Within LDA, Te(001) (space group Pm$\bar{3}$m) (12.8 Å slab) (remark: doubtful: it includes the strain energy of another functional's geometry) is found to have a specific surface energy of 0.29 J/m^2.